Crystal, Method, Remark, Em^[001] (Co interstitial/interstitialcy) [eV], Em^[1-30] (Co interstitial/interstitialcy) [eV]
diffusion of Co along the fcc Ir Σ5 (310)[001] symmetric tilt GB, RPBE, the same calculation in r2SCAN missed its lab check, 1.22, 1.53